DFT results

Mo5Nb3CN7 [Pm], neutral v_Mo center (site 1 of 5), 32-atom cell, μi = μi(pure element)
functional: r2SCAN meta-GGA
defect formation energy: 3.53 eV

Ti2VRuO6 [R3], neutral Ti vacancy (site 2 of 2), 40-atom cell, from the pure elements
functional: N12
remark: doubtful: it includes the strain energy of another functional's geometry
defect formation energy: 2.97 eV

Zn4CuSc5 [P4/mmm], neutral v_Sc center (site 1 of 3), 40-atom cell, μi = μi(pure element)
functional: PET-OMAD-S (machine-learned potential)
defect formation energy: 2.01 eV

Ga3Al4P6Sb [R3m], neutral P vacancy (site 2 of 6), 42-atom cell, from the pure elements
functional: HSE06 hybrid DFT
remark: doubtful: it includes the strain energy of another functional's geometry
defect formation energy: 4.50 eV

PtTeSe4, neutral Se vacancy (next to 2 Pt and 1 Te) in a sheet, 36-atom cell, from the pure elements
functional: DFT (PBEsol)
defect formation energy: 1.26 eV

AlCu3Pt [R3m], neutral Pt_Cu center (next to 3 Al, 6 Cu and 3 Pt), 35-atom cell, μi = μi(pure element)
functional: DFT (PBEsol)
defect formation energy: -0.94 eV

Pd6Y2B [P4/mmm], neutral v_Pd center (13-fold site), 36-atom cell, μi = μi(pure element)
functional: SevenNet-l3i5 (machine-learned potential)
defect formation energy: 1.74 eV

ordered Ta0.5Nb0.5Ru2Co [Pmm2], neutral v_Ru center (site 3 of 4), 32-atom cell, μi = μi(pure element)
functional: WC
remark: doubtful: it includes the strain energy of another functional's geometry
defect formation energy: 2.59 eV

WRuO5 [Pmma], neutral v_O center (next to 2 Ru), 28-atom cell, μi = μi(pure element)
functional: DFT (PBEsol)
defect formation energy: 3.60 eV

Al2YbGe2 [P-3m1], neutral Al_i center, 30-atom cell, μi = μi(pure element)
functional: r2SCAN-L
remark: doubtful: it includes the strain energy of another functional's geometry
defect formation energy: 2.05 eV

Ga7P3As2Sb2 [Cm], neutral F_i center, 42-atom cell, μi = μi(pure element)
functional: optPBE-vdW
remark: doubtful: it includes the strain energy of another functional's geometry
defect formation energy: -2.33 eV

Ta5Sb4 [I4/m], neutral Ta-on-Sb antisite, 27-atom cell, Sb-rich
functional: r2SCAN+SOC
remark: doubtful: it includes the strain energy of another functional's geometry
defect formation energy: 2.81 eV

TiMo5PtAl [Pmm2], neutral Ti vacancy, 32-atom cell, from the pure elements
functional: r2SCAN+D3(BJ)-ATM
defect formation energy: 3.54 eV

Tl4ZrTe4 [C2/m], neutral Te vacancy (next to 4 Tl and 2 Zr), 27-atom cell, from the pure elements
functional: r2SCAN+rVV10
defect formation energy: 2.41 eV

ordered Mg0.5Zn1.5SiO4 [C2], neutral v_Zn center (site 1 of 2), 28-atom cell, μi = μi(pure element)
functional: MACE-MPA-0+D3(BJ) (machine-learned potential)
defect formation energy: 5.78 eV

TaTi5Sb2 [P-4m2], neutral v_Sb center, 32-atom cell, μi = μi(pure element)
functional: HSE06 hybrid DFT
remark: doubtful: it includes the strain energy of another functional's geometry
defect formation energy: 4.35 eV

Zn2Ag10Ba [P-1], neutral H_i center, 26-atom cell, μi = μi(pure element)
functional: HSE06 hybrid DFT
remark: doubtful: it includes the strain energy of another functional's geometry
defect formation energy: 0.27 eV

La2CaTe3 [P-3m1], neutral La_i center, 24-atom cell, μi = μi(pure element)
functional: HSE06 hybrid DFT
remark: doubtful: it includes the strain energy of another functional's geometry
defect formation energy: 3.10 eV

Nb3Ta2C2N3 [P3m1], neutral C_i center, 40-atom cell, μi = μi(pure element)
functional: r2SCAN meta-GGA
remark: doubtful
defect formation energy: 0.82 eV

Cs2SrMnBr6 [P-3m1], neutral Mn interstitial, 30-atom cell, from the pure elements
functional: r2SCAN+rVV10
remark: doubtful: it includes the strain energy of another functional's geometry
defect formation energy: 2.63 eV

ordered Rb0.5Li0.5Cl [P4/nmm], neutral Cl_i center, 32-atom cell, μi = μi(pure element)
functional: HSE06 hybrid DFT
remark: doubtful: it includes the strain energy of another functional's geometry
defect formation energy: 1.41 eV

AgI [P63mc], neutral v_Ag center (site 2 of 2), 32-atom supercell, I-rich conditions
functional: r2SCAN+D3(BJ)
defect formation energy: 0.01 eV

YMg2Si2 [P4/mmm], neutral v_Mg center (site 2 of 2), 30-atom cell, μi = μi(pure element)
functional: vdW-DF3-opt2
remark: doubtful: it includes the strain energy of another functional's geometry
defect formation energy: 0.70 eV

PdCo4Se8 [I-4m2], neutral Se_Co center, 26-atom cell, μi = μi(pure element)
functional: DFT (PBEsol)
defect formation energy: 1.85 eV

PdTa2C [R-3m], neutral v_Ta center, 28-atom cell, μi = μi(pure element)
functional: PET-OMat-S (machine-learned potential)
defect formation energy: 2.94 eV

Ni2TaTiSi2 [Amm2], neutral v_Si center (10-fold site), 24-atom cell, μi = μi(pure element)
functional: optB86b-vdW
remark: doubtful: it includes the strain energy of another functional's geometry
defect formation energy: 2.03 eV

HgSn3Pb2Te6 [P-1], neutral v_Sn center (site 1 of 2), 36-atom cell, μi = μi(pure element)
functional: HSE06 hybrid DFT
remark: doubtful: it includes the strain energy of another functional's geometry
defect formation energy: 0.59 eV

ordered ZnS0.25Se0.5Te0.25 [I-4], neutral Zn_S center, 32-atom cell, μi = μi(pure element)
functional: r2SCAN meta-GGA
defect formation energy: 4.70 eV

Pd13Ni2 [P-1], neutral Pd vacancy (site 4 of 7), 30-atom cell, Ni-rich
functional: r2SCAN meta-GGA
defect formation energy: 1.33 eV

W2TaTi [P-3m1], neutral v_W center (next to 4 Ti and 4 W), 36-atom cell, μi = μi(pure element)
functional: r2SCAN meta-GGA
defect formation energy: 3.86 eV

Y2AgGa9 [P4/mmm], neutral Y vacancy, 24-atom cell, from the pure elements
functional: HSE06 hybrid DFT
remark: doubtful: it includes the strain energy of another functional's geometry
defect formation energy: 2.82 eV

ordered Ba0.5Sr0.5Zn [R3m], neutral v_Ba center, 28-atom cell, μi = μi(pure element)
functional: r2SCAN meta-GGA
defect formation energy: 1.63 eV